Simulation summary

Within ωB97M-V//ωB97X-D3(BJ), the gas-phase dissociative electron attachment e⁻ + InClBr2 → InClBr⁻ + Br (remark: not checked against measurements) is found to have a thermochemical threshold at 0 K of -0.19 eV. Within transition-state theory on r2SCAN+rVV10, the reaction MoO2Cl2 → MoO2Cl* + Cl* at a full inhibitor layer of acetylacetone (enol) (bound by Hacac → C5H7O2* + ½ H2; 3.3 per nm²) on Mo(110) (clean surface) (1.54 nm² supercell, gas pressure 10 Pa) (remark: not checked against measurements; an unconfirmed saddle; the adsorbed precursor is ionized, so this holds only at about one per cell; the product can fall back, so it assumes a further step that takes 1 s; with estimated vibrations) is found to have a log10 of the net rate per site in s⁻¹ at 250 °C, ignoring competing reactions of -18.1, a log10 of the net rate per site in s⁻¹ at 400 °C, ignoring competing reactions of -17.3 and a log10 of the net rate per site in s⁻¹ at 550 °C, ignoring competing reactions of -16.7. beta-ZrSi (Cmcm) (crystal structure from r2SCAN, cell edges c, a, b in order of increasing length) was studied in LAK + Boltzmann transport with a constant mean free path (remark: the same calculation in r2SCAN missed its lab check), where its apparent carrier density 1/(e·abs(⟨RH⟩)) at 295 K equals 0.615 ×10²² cm⁻³ and its carrier Hall mobility normalised to a mean free path of 1 nm at 295 K equals 4.34 cm² V⁻¹ s⁻¹. An In atom (bonded to 5 O; to 6 O without the defect; 2.60 Å from the defect) at an O vacancy holding one H (charge +1; as H on metal; the missing O was bonded to 1 In and 3 Zn; nearest metals Zn at 1.9 Å, Zn at 2.3 Å, In at 2.6 Å, Zn at 2.9 Å and Ga at 3.2 Å) in a-InGaZnO4 obtained at a quenching rate of 270 K ps⁻¹ was studied in r2SCAN (remark: such values missed their lab check, which had only other elements; a learned potential made the glass; includes a lasting rearrangement of the glass), where its ¹¹⁵In C_Q equals 205 MHz and its quadrupolar asymmetry parameter ηQ equals 0.63. the gas-phase reaction AlMe2(CH2tBu) → AlMe2 + CH2tBu was studied in a collision-limit estimate on PBE0-D3(BJ) (remark: not checked against measurements), where its upper-bound log10 k(p→∞) at 200 °C, with k in s⁻¹ equals -15.0, its upper-bound log10 k(p→∞) at 300 °C, with k in s⁻¹ equals -8.9 and its upper-bound log10 k(p→∞) at 400 °C, with k in s⁻¹ equals -4.7. Within HSE06, an O atom (bonded to 1 Si at 1.62 Å and 2 In at 2.25 to 2.32 Å; 4.1 Å from the defect's centre; 0.5 Å into the amorphous InGaZnO4 from the interface) at an O vacancy with added H (charge +1; 2.8 Å into the amorphous SiO2 from the interface) in a stack of atomistic model 2 of the all-amorphous SiO2-on-InGaZnO4 stack (remark: one small model of the interface; atoms move off their sites) is found to have an IAO atomic charge of oxygen in the electronic ground state of -0.90 e. Within optB88-vdW//r2SCAN+rVV10, the reaction [C5H7O2]* + Ru(tmm)(CO)3 → [C5H7O2]Ru(tmm)(CO)2* + CO (Ru(tmm)(CO)3 = tricarbonyl(trimethylenemethane)ruthenium) at a full inhibitor layer of acetylacetone (enol) (bound by Hacac + OH* → C5H7O2* + H2O; 2.0 per nm²), less one molecule per cell, on a-TiO2 (4.1 OH/nm²) (cell footprint 1.46 nm²) (remark: not checked against measurements; one patch of a glass that a learned potential made) is found to have an adsorbed-product state energy with respect to the isolated reactants of 0.78 eV and a reaction energy including product desorption, relative to the separated reactants of 1.05 eV. The point defect H_i in wurtzite CdSe was studied in HSE06 + a hydrogenic model with r2SCAN's band mass (remark: spin-orbit coupling matters here, and is left out), where its (+/0) CTL above the VBM equals 1.57 eV and its donor ionization energy (+/0) equals 0.02 eV.